Calculated properties

According to DFT (PBEsol), CaCoPtO6 (P312) has an incompressibility of 112 GPa.

At the revPBE0 level, Rb2TlKH4 (Cmmm) (on the lattice of CsRb2KH4) shows a calculated direct band gap of 3.834 eV.